Computed values

Within HSE06 ΔSCF on r²SCAN+rVV10 geometries, a surface Zn atom (bonded to O and 2 F, and to F of the adsorbate; 1.2 Å below the adsorbate-free surface's top heavy atom) beside intact adsorbed MoF6 on fluorinated wurtzite ZnO(10-10) slab, 11.9 F per nm² (coverage 0.75 per nm²) (remark: its lab check passed, but had no case like this; the surface is metastable, as it has a lower form; partly dissociated, with a bond stretched by over 18%; at best metastable, as a reacted form is lower; a bond of the surface opens) is found to have a ΔBE(Zn 2p3/2) vs. the substrate peak of 0.44 eV.
A Zn atom (bonded to 2 C, and to Ru of the surface) of intact adsorbed ZnMe2 on Ru(0001), with a quarter layer of O in hcp hollows (2×2) (coverage 0.99 per nm²) was studied in PBEsol ΔSCF on r²SCAN+rVV10 geometries (remark: not checked against measurements; at best metastable, as a reacted form is lower), where its core-level Zn 2p3/2 binding-energy shift (relative to Zn bonded to 2 C in gaseous ZnMe2, after adding the adsorbate-free surface's work function) equals -2.12 eV.
A surface Zn atom (bonded to 3 S, and to Br of the adsorbate; 2.0 Å below the adsorbate-free surface's top heavy atom) beside reacted HBr (split into Br (on Zn) and H (on S)) on zinc-blende ZnS(110), with one H2S for each top Zn, a third of them split into SH and H (coverage 0.82 per nm²) was studied in PBEsol ΔSCF on r²SCAN+rVV10 geometries (remark: its lab check passed, but had no case like this; the surface is metastable, as it has a lower form; other products may be lower), where its ΔBE(Zn 2p3/2) vs. the substrate peak equals -0.11 eV.
Within PBEsol ΔSCF on r²SCAN+rVV10 geometries, a Zn atom (bonded to 4 W of the surface) of the adsorbed product of the step ZnEt* → Zn* + Et* (earlier: ZnEt2 dissociates at its bond to Et) on pristine W(110) (coverage 0.88 per nm²) (remark: not checked against measurements; the product may have lower forms) is found to have a work-function-corrected Zn 2p3/2 core-level shift relative to Zn bonded to 2 C in gaseous ZnEt2 (adsorbate-free surface Φ added) of -2.33 eV.
Within HSE06 ΔSCF on r²SCAN+rVV10 geometries, a Zn atom (bonded to 2 C, and to N of the surface) of intact adsorbed ZnEt2 on Si3N4(10-10) (β phase, NH2: 4.5 nm⁻², NH: 4.5 nm⁻²) (coverage 0.76 per nm²) (remark: not checked against measurements) is found to have a core-level shift ΔE_B of Zn 2p3/2 referenced to Zn bonded to 2 C in isolated DEZ molecules of -2.76 eV.